Formula	Space group	Method	Remark	Enthalpy of formation [eV per atom]
Fe2BiNbO6	R3	r²SCAN+rVV10	-	-1.9
CaLi<sub>4</sub>P<sub>2</sub>	R-3m	PBEsol+D3(BJ)	doubtful: it includes the strain energy of another functional's geometry	-0.9